First-principles data

DFT-r2SCAN predicts that cubic AlMo3 (#223) (Cr3Si structure, sheared on the (011) plane in the [100] direction, all other stresses zero) has a shortest Mo–Al bond length at peak stress among bonds present in the unstrained crystal of 2.58 angstrom, a maximum Mo–Al bond length at peak stress (bonds as defined in the unstrained crystal) of 3.05 angstrom, a shortest interatomic distance d(Mo–Mo) at the highest stress for pairs that were neighbours before straining of 2.52 angstrom and a length of the longest original Mo–Mo bond at the stress maximum of 2.59 angstrom.